{"formula": "TiN(111), with a full layer of NH in the places of the next N versus methylated amorphous SiO2 (a model of SiOCH), with 2.8 Si-CH3 and 1.4 OH per nm²", "case": "initial uptake of bis(ethylcyclopentadienyl)ruthenium after the inhibitor (dimethylamino)trimethylsilane (100 Pa; a full layer wherever it stays), precursor at 10 Pa", "xc": "transition-state theory on optB88-vdW//r2SCAN+rVV10 (no better than guessing on published processes)", "remark": "r2SCAN+rVV10 missed its lab check on sticking probabilities; first steps on ideal surfaces, not a film's selectivity; one patch of a glass that a learned potential made; the slab may have a lower form; this approach missed its lab check on selectivity; uptake on NH-covered TiN may be too low", "log10 of the uptake rate on NH-covered TiN over that on SiOCH (150 °C)": -1.1, "log10 of the uptake rate on NH-covered TiN over that on SiOCH (250 °C)": -1.7, "log10 of the uptake rate on NH-covered TiN over that on SiOCH (350 °C)": -1.9}